ZnEt2 adsorbed on clean InAs(110), 0.64 intact molecules per nm² | r2SCAN+rVV10 | shortest bond from adsorbate Zn to surface As: 2.89 Å | largest change in Zn-C bond length on adsorption: 0.063 Å